Computed values

According to HISS, a Ge vacancy near the interface of SiO2 on Si0.75Ge0.25(110) strained to Si (2.9 Å into the Si0.75Ge0.25 from interface 1, at a site bonded to 1 Ge + 3 Si) (remark: one site in one model; a nearby site is lower; a lower state of another sort isn't counted; not converged with the cell's size; the same calculation in HSE06 missed its lab check) has an effective correlation energy U (charge 0) of 0.73 eV.